Computed values

## ErGe2Ru2 (#139)
DFT-r2SCAN results
Er 5d partial density of states at the Fermi level per eV per Er atom: 0.47
Ru 4d partial density of states at the Fermi level per eV per Ru atom: 0.57
Ge 4s partial density of states at the Fermi level per eV per Ge atom: 0.030
Ge 4p partial density of states at the Fermi level per eV per Ge atom: 0.16

## Ag4Bi3InSr2 (#115)
r2SCAN+rVV10 results
Sr 4d partial density of states at the Fermi level per eV per Sr atom: 0.19
Ag 4d partial density of states at the Fermi level per eV per Ag atom: 0.054
In 5s partial density of states at the Fermi level per eV per In atom: 0.099
In 5p partial density of states at the Fermi level per eV per In atom: 0.46
Bi 6s partial density of states at the Fermi level per eV per Bi atom: 0.017
Bi 6p partial density of states at the Fermi level per eV per Bi atom: 0.35

## CGe6Nb10 (#162)
DFT-r2SCAN results
Nb 4d partial density of states at the Fermi level per eV per Nb atom: 0.80
Ge 4s partial density of states at the Fermi level per eV per Ge atom: 0.012
Ge 4p partial density of states at the Fermi level per eV per Ge atom: 0.11
C 2p partial density of states at the Fermi level per eV per C atom: 0.062

## CaLa3Ru (P1)
DFT-r2SCAN results
Ca 3d partial density of states at the Fermi level per eV per Ca atom: 0.56
La 5d partial density of states at the Fermi level per eV per La atom: 1.03
La 4f partial density of states at the Fermi level per eV per La atom: 0.082
Ru 4d partial density of states at the Fermi level per eV per Ru atom: 0.26

## Cd3Pb3Y2 (#47)
DFT-r2SCAN results
Y 4d partial density of states at the Fermi level per eV per Y atom: 0.71
Cd 4d partial density of states at the Fermi level per eV per Cd atom: 0.007
Pb 6s partial density of states at the Fermi level per eV per Pb atom: 0.048
Pb 6p partial density of states at the Fermi level per eV per Pb atom: 0.30

## Cu6MgZr2 (#191)
DFT-r2SCAN results
Zr 4d partial density of states at the Fermi level per eV per Zr atom: 1.13
Cu 3d partial density of states at the Fermi level per eV per Cu atom: 0.096

## Cu5GePd6 (#71)
DFT-r2SCAN results
Pd 4d partial density of states at the Fermi level per eV per Pd atom: 0.16
Cu 3d partial density of states at the Fermi level per eV per Cu atom: 0.12
Ge 4s partial density of states at the Fermi level per eV per Ge atom: 0.048
Ge 4p partial density of states at the Fermi level per eV per Ge atom: 0.39

## ordered SrGa1.5Al0.5 (#187)
DFT-r2SCAN results
Sr 4d partial density of states at the Fermi level per eV per Sr atom: 0.42
Ga 4s partial density of states at the Fermi level per eV per Ga atom: 0.005
Ga 4p partial density of states at the Fermi level per eV per Ga atom: 0.37
Al 3p partial density of states at the Fermi level per eV per Al atom: 0.45

## CeSnTe4Tl2 (#10)
r2SCAN+rVV10 results
Tl 6s partial density of states at the Fermi level per eV per Tl atom: 0.069
Tl 6p partial density of states at the Fermi level per eV per Tl atom: 0.076
Ce 5d partial density of states at the Fermi level per eV per Ce atom: 0.23
Ce 4f partial density of states at the Fermi level per eV per Ce atom: 4.73
Sn 5s partial density of states at the Fermi level per eV per Sn atom: 0.49
Sn 5p partial density of states at the Fermi level per eV per Sn atom: 0.034

## Mg3HfPd12 (P4/mmm)
DFT-r2SCAN results
Hf 5d partial density of states at the Fermi level per eV per Hf atom: 0.52
Pd 4d partial density of states at the Fermi level per eV per Pd atom: 0.80

## GaZn2 (#62)
DFT-r2SCAN results
Zn 3d partial density of states at the Fermi level per eV per Zn atom: 0.008
Ga 4s partial density of states at the Fermi level per eV per Ga atom: 0.064
Ga 4p partial density of states at the Fermi level per eV per Ga atom: 0.35

## KHPo (Pm)
r2SCAN+rVV10 results
H 1s partial density of states at the Fermi level per eV per H atom: 0.001
Po 6p partial density of states at the Fermi level per eV per Po atom: 1.07

## Mg2AuGa2 (C2/m)
DFT-r2SCAN results
Au 5d partial density of states at the Fermi level per eV per Au atom: 0.058
Ga 4s partial density of states at the Fermi level per eV per Ga atom: 0.052
Ga 4p partial density of states at the Fermi level per eV per Ga atom: 0.39

## Mo4Nb3W (#123)
DFT-r2SCAN results
Nb 4d partial density of states at the Fermi level per eV per Nb atom: 0.34
W 5d partial density of states at the Fermi level per eV per W atom: 0.31
Mo 4d partial density of states at the Fermi level per eV per Mo atom: 0.52

## Au2CaGa5 (#71)
DFT-r2SCAN results
Ca 3d partial density of states at the Fermi level per eV per Ca atom: 0.20
Au 5d partial density of states at the Fermi level per eV per Au atom: 0.10
Ga 4s partial density of states at the Fermi level per eV per Ga atom: 0.12
Ga 4p partial density of states at the Fermi level per eV per Ga atom: 0.27

## IrRh2Y4 (#166)
DFT-r2SCAN results
Y 4d partial density of states at the Fermi level per eV per Y atom: 0.53
Rh 4d partial density of states at the Fermi level per eV per Rh atom: 0.16
Ir 5d partial density of states at the Fermi level per eV per Ir atom: 0.12